DFT results

## P-for-Zr substitution in amorphous Ru50Zr50, sample mean, one value per site
r2SCAN meta-GGA results
remark: a learned potential made the glass
Bader charge of P: -0.67 e
Bader atomic volume of P: 17.2 Å^3
m_P: 0 Bohr magnetons
NN distance around P: 2.27 angstrom

## tungsten monocarbide (No. 187), phosphorus interstitial (P_i), most stable configuration, P on the site of a displaced C atom, 6 W and 9 C neighboring P, host C left off lattice positions
r2SCAN meta-GGA results
Bader charge on P: -0.87 e
P Bader volume: 12.6 Å^3

## hydroxylated monoclinic HfO2 (-111) facet with 2.3 terminal OH and 2.3 μ-OH groups per nm², P atom (bonded to 3 Cl) of intact adsorbed PCl3, coverage 0.76 × 10¹⁴ cm⁻²
r²SCAN on r²SCAN+rVV10 geometries results
remark: at best metastable, as a reacted form is lower
atoms-in-molecules (AIM) charge on P in the ground state: 1.52 e

## additional phosphorus atom in the amorphous Hf41Si11N48 matrix, inserted into the largest voids, then relaxed, average over sites
r2SCAN meta-GGA results
remark: a learned potential made the glass
net atomic charge of P at its resting site from Bader analysis: -1.59 e
volume of the Bader basin of P at its resting site: 24.9 Å^3
magnetic moment on P at its relaxed site: 0 Bohr magnetons
d_min(P–X) at rest, X = any neighbouring atom: 2.40 angstrom

## clean Cu(111), P atom (bonded to 3 F, and to Cu of the surface) of intact adsorbed PF3, coverage 1.14 × 10¹⁴ cm⁻²
r²SCAN on r²SCAN+rVV10 geometries results
atoms-in-molecules (AIM) charge on P in the ground state: 2.40 e
final-state partial charge on P from Bader analysis, including the charge of the core hole: 2.08 e
adsorbate's uptake of Bader electrons in response to core ionisation (overstates the charge transfer): 0.92

## clean (110) surface of InP, surface P atom (bonded to 3 In, and to W of the adsorbate; 0.3 Å below the adsorbate-free surface's top heavy atom) beside the adsorbed product of the step WF6 → WF5* + F*, coverage 0.68 × 10¹⁴ cm⁻²
r²SCAN on r²SCAN+rVV10 geometries results
remark: the product may have lower forms
atoms-in-molecules (AIM) charge on P in the ground state: -0.91 e